Compound & Space group & System & Method & Result \\
\hline
rhombohedral BAlP$_2$ & R3m & (11$\bar{2}$0) surface plane, 8.8 Å thick film & PBE+D3 & CBM depth below vacuum 4.63 eV \\
2H-indium monoselenide & P6$_3$/mmc & V$_{Se}^{×}$, 32-atom supercell at -4.5% equibiaxial strain parallel to (0001), In-rich growth conditions & PBE+D3(BJ) & formation enthalpy 0.96 eV \\